DFT results

Task: estimate the DFT (r2SCAN) result for crystalline Si3Ge (P-4m2) with 1.9×10²⁰ cm⁻³ of N impurities at 0.521% Si-site occupancy (ordered alloy, periodic array of neutral dopants, site beside 4 Si, at the undoped r2SCAN lattice, site symmetry m) (remark: not checked against measurements).
Answer: mean nearest-neighbor distance of N 2.175 Å, shortest nearest-neighbor distance of N 1.839 Å, longest nearest-neighbor distance of N 3.169 Å, displacement of N from the lattice site 0.61 Å, magnetic moment per dopant 1 μB and mean nearest-neighbor distance of the replaced atom in the undoped host 2.362 Å